{"formula": "amorphous mixed oxide of indium, gallium and zinc in the atomic proportions 3:2:1", "case": "nearest metal to an H on metal at interstitial H (charge -1)", "xc": "DFT-r2SCAN", "remark": "such values missed their lab check, which had only other elements; a learned potential made the glass; some sites aren't minima in HSE06; most sites probably have a lower form", "mean magnitude of the ¹¹⁵In quadrupolar coupling constant C_Q over 4 sites where that atom is In [MHz]": 280, "lowest absolute value of C_Q(¹¹⁵In) across 4 sites occupied by indium [MHz]": 175, "max abs(C_Q) for ¹¹⁵In over 4 sites where that atom is In [MHz]": 476, "variability (1 SD) in the magnitude of the ¹¹⁵In QCC (C_Q) across 4 In-occupied sites [MHz]": 136}
{"formula": "amorphous mixed oxide of indium, gallium and zinc in the atomic proportions 1:1:4", "case": "interstitial H (charge 0; with a neutral H atom or a hole on O)", "xc": "LAK on r2SCAN geometries", "remark": "not checked against measurements; a learned potential made the glass; such forms are almost never the stable ones; most sites ionize in HSE06", "standard deviation of the full EPR spectrum due to In, Ga and H hyperfine coupling, averaged over 8 sites [mT]": 14.8, "total In, Ga and H hyperfine broadening of the ESR signal (1σ), lowest of 8 sites [mT]": 11.4, "greatest overall electron spin resonance rms line width due to In, Ga and H hyperfine structure among 8 sites [mT]": 22.0, "standard deviation (1σ) across 8 sites of the overall rms ESR linewidth from In, Ga and H hyperfine coupling [mT]": 3.7}
{"formula": "amorphous InGaZnO4 with 6.9 OH groups/nm²", "case": "Si atom (in Cl4HOSi2; bonded to O, Cl and Si, and to O of the surface) of the adsorbed product of the step O-Si(SiCl3)Cl2* + H2O → O-Si(SiCl3)Cl(OH)* + HCl (earlier: Si2Cl6 binds at O-H and loses Cl as HCl; SiCl3 = trichlorosilyl), adsorbed at an areal density of 0.86/nm²", "xc": "r2SCAN ΔSCF on r2SCAN+rVV10 geometries", "remark": "not checked against measurements; one small patch, and a learned potential made the glass; the surface is metastable, as it has a lower form; the product may have lower forms", "Si 2p3/2 binding energy minus that of Si bonded to 3 Cl and Si in gaseous Si2Cl6 [eV]": -2.42, "initial-state Si 2p3/2 CLS vs. Si with 3 Cl and one Si as nearest neighbors in Si2Cl6 vapor [eV]": -1.80, "Si 2p3/2 final-state shift vs. Si with 3 Cl and one Si as nearest neighbors in Si2Cl6 vapor [eV]": -0.62}
{"formula": "bilayer ZrSe2 stacked AbC AcB with one layer rotated in plane by 180°", "case": "notation starts at the bottom, capitals mark anions, charge added by symmetric dual gating, carriers thermalized at 300 K, structure kept fixed, step is the potential change from the lower vacuum to the upper, each extrapolated to the plane centered between the outermost atoms", "xc": "r2SCAN+rVV10", "remark": "this method missed its lab check", "electrostatic potential difference across the stack at an electron concentration of 3×10¹³ cm⁻² [mV]": 14.2}